[r2SCAN] La2TaNbO8 (space group Cm), 1 + 1 superlattice (remark: doubtful): harmonic mean of the directional hole effective masses = 2.615 m_0
[r2SCAN] TaZn2Tl (space group P4/mmm): reflectance at 589 nm = 50.69 %, real refractive index (589 nm) = 4.174, extinction coefficient κ (λ = 589 nm) = 2.662, real refractive index (193 nm) = 1.415, extinction coefficient κ (λ = 193 nm) = 3.076
[r2SCAN] TlSb2 (space group P6/mmm): atomic volume = 29.0 Å3/atom
[MVS] orthorhombic NiGe: reflectance at 589 nm = 54.01 %, real refractive index (589 nm) = 3.345, extinction coefficient κ (λ = 589 nm) = 3.196, real refractive index (193 nm) = 1.254, extinction coefficient κ (λ = 193 nm) = 2.489